Calculated properties

a single V adatom on Rh(111) / DFT-PBEsol / d_min(adatom–Rh) at the lowest-energy adsorption site 2.21 Å / Δz from the clean surface's topmost atom, at the most stable binding site 1.56 Å / net atomic charge from Bader analysis at the most stable site 0.94 e / magnitude of the adatom's Hirshfeld magnetic moment (spin only) at the lowest-energy site 0.00 Bohr magnetons / hcp-hollow energy minus fcc-hollow energy -0.224 eV